Simulation summary

When Sc2Sb2Se3Te3 in Imm2, #44 is calculated with OFR2, the mean density of states in a window of roughly ±0.2 eV centred on E_F is 0.505 states/eV per atom. When Ti2Co4GaAl in P4/mmm, #123 (ordered, space group P4/mmm, 67% unlike pairs) is calculated with PBEsol+DMFT, the largest long-lived d-shell local moment in the paramagnetic state is 0.290 μB, the maximum equal-time d-shell moment is 1.594 μB and the quasiparticle mass enhancement is 1.553. When ordered Cs0.75Rb0.25Br in Im-3m, #229 is calculated with PET-MAD-S 1.6 (machine-learned potential), the volume per atom is 39.4 Å^3/atom. We ran r²SCAN on Cr2PdTe6 in P-31m, #162 (at a pressure of 8 GPa) and found that its total magnetic moment per atom is 0.57 μB/atom. We ran MGGAC on Zn2VSe4 in I-4, #82 (under biaxial strain of +2.4% in the (001) plane) and found that its mean density of states in a window of roughly ±0.2 eV centred on E_F is 0.160 states/eV per atom, its spin polarisation in the vicinity of the Fermi level is 100 % and its largest single-site spin moment (m_max) is 1.238 μB. When Pb4S2SeTe in R3m, #160 (ordered, space group R3m, 20% unlike pairs) is calculated with HSE06 (remark: doubtful: it includes the strain energy of another functional's geometry), the E − E(R-3m order, 40% unlike pairs) is -1.023 meV/atom. When Ti2CoAl5 in P4/mmm, #123 (at a pressure of 3 GPa) is calculated with r²SCAN, the total magnetic moment per atom is 0.19 μB/atom. We ran vdW-DF on chalcopyrite silver gallium disulfide in I-42d, #122 (under biaxial strain of -1.6% in the (110) plane) and found that its calculated band gap is 1.46 eV. Measurements on unstrained AgGaS2 (chalcopyrite, I-42d) find a band gap of 2.69 eV (300 K, direct).